{"formula": "non-crystalline Al₂O₃ with 7.2 surface OH groups per square nanometer", "case": "inhibitor layer of 1,3-dimethylimidazol-2-ylidene (bound by IMe → IMe*), 1.11 nm² cell", "xc": "r²SCAN+rVV10", "remark": "this method missed its lab check on layers' densities and losses; one more molecule would fit; one patch of a glass that a learned potential made; the slab has a lower form", "reaction energy per molecule for raising the grafting density from 0 to 0.9 nm⁻² [eV]": -1.89, "reaction energy per molecule for raising the grafting density from 0.9 to 1.8 nm⁻² [eV]": -0.76}
{"formula": "pristine (0001) facet of Ru", "case": "ordered monolayer of the carboxylic acid C13H23F3O2 (R-COOH → RCOO* + ½ H2, R = 12,12,12-trifluorododecyl)", "xc": "r²SCAN+rVV10 on rev-vdW-DF2 geometries", "remark": "not checked against measurements; a small difference, which magnifies errors", "ΔE_rxn per additional molecule for a coverage change from 3.17 to 3.97 nm⁻² (exothermic if negative) [eV]": -2.5, "ΔE_rxn per additional molecule for a coverage change from 3.97 to 4.54 nm⁻² (exothermic if negative) [eV]": -3.2}
{"formula": "methylated a-SiO₂ (SiOCH model) with 2.8 Si-CH₃ and 1.4 OH per nm²", "case": "inhibitor layer of (dimethylamino)dimethyl(octyl)silane (bound by SiMe2(nOct)(NMe2) + H* → SiC10H23* + C2H7N), 1.45 nm² cell", "xc": "rev-vdW-DF2//r²SCAN+rVV10", "remark": "r2SCAN+rVV10 missed its lab check on layers' densities and losses; one more molecule would fit; one patch of a glass that a learned potential made; the slab may have a lower form", "reaction energy per molecule for raising the grafting density from 0 to 0.7 nm⁻² [eV]": -1.21, "reaction energy per molecule for raising the grafting density from 0.7 to 1.4 nm⁻² [eV]": -0.12}
{"formula": "bare Cu(100)", "case": "ordered monolayer of the phosphonic acid C18H39O3P (R-PO(OH)2 → RPO3H* + ½ H2, R = octadecyl)", "xc": "BEEF-vdW on rev-vdW-DF2 geometries", "remark": "not checked against measurements; a small difference, which magnifies errors", "ΔE_rxn per additional molecule for a coverage change from 3.94 to 4.51 nm⁻² (exothermic if negative) [eV]": -3.7}